{"compound": "tetragonal beryllium arsenide", "space_group": "#122", "method": "HSE06", "calculated bandgap [eV]": 1.10}
{"compound": "Pt14IrMoS16", "space_group": "Cm", "method": "HSE06", "calculated bandgap [eV]": 1.34}